Calculated properties

Within r²SCAN, Sc2Co7NiAl2 (space group #6) (distant pair) is found to have a shortest Ni–Ni distance of 4.751 angstrom.